DFT results

r²SCAN run on Zr₂RhGa₃ [Cm] finished: CIE L* = 75, redness (a*) = 2, CIELAB b* = 0.00, colour coordinate C* (CIELAB) = 2